(100) AlCo$_{2}$Zr$_{2}$ surface (space group P4/mbm), 10.3 Å thick layer | r2SCAN | surface energy γ 2.1 J m⁻²
(100) Gd2S3-type Sc$_{2}$O$_{3}$ surface, 8.4 Å thick layer | r2SCAN | valence band maximum below the vacuum level 6.7 eV
PtZr$_{2}$GeSi (space group C2/m) | PBEsol | volume 17 Å³ per atom
Fe$_{2}$MnTi$_{3}$ (space group P4/mmm) | PBEsol | elastic stiffness coefficient c$_{13}$ 108.3 GPa | elastic stiffness coefficient c$_{33}$ 391.8 GPa | elastic stiffness coefficient c$_{44}$ 64.90 GPa | largest local spin magnetic moment μ$_{spin}$ 0.441 μB | polycrystalline Poisson's ratio ν (Hill average) 0.309
Y4Sn3 (space group I-43d), neutral Sn-on-Y antisite, 28-atom cell, Y-rich | r2SCAN | E$_{f}$ 4.4 eV
NiCo$_{4}$Nb (space group F-43m), neutral Nb$_{\mathrm{Co}}$ defect, 24-atom cell, chemical potentials of the pure elements | PBEsol | E$_{f}$ 0.7 eV
PdPt$_{3}$Hf$_{2}$ (space group P4mm) | PBEsol | compression modulus 205 GPa
Hf5WCu2 (space group Fmmm) | PBEsol (remark: doubtful: the cells may differ in a second way, such as a distortion that only some of them made, so their differences needn't come from the stated change) | lattice parameter a 6.366 Å | unit-cell parameter b 6.376 Å | lattice constant c 14.21 Å | average nearest-neighbor distance 2.819 Å | mean interatomic distance between tungsten and its 14 nearest neighbouring atoms 3.102 Å
(010) TiInF$_{5}$ surface (space group Imm2), 13.4 Å thick layer | r2SCAN (remark: doubtful: it includes the strain energy of another functional's geometry) | surface energy γ 0.1 J m⁻²
SnAlBaH (space group P3m1) | HSE06 | calculated largest energy gap near the Fermi level 1.088 eV | calculated gap between the highest occupied and lowest unoccupied levels 1.088 eV
CaSr$_{2}$O$_{3}$ (space group P-3m1), Ba$_{\mathrm{Sr}}$ defect, sublattice concentration 1/8 | r2SCAN+D4 | substitution energy 0.8 eV
ordered Cs$_{1.5}$K$_{0.5}$S (space group P-4m2), Se$_{\mathrm{S}}$ defect, sublattice concentration 1/8 | HSE06 | lattice parameter a 5.691 Å | lattice constant c 8.044 Å | mean distance between the dopant and its 8 nearest neighbours 3.541 Å | atomic volume change ΔΩ/Ω$_{0}$ 1.362 %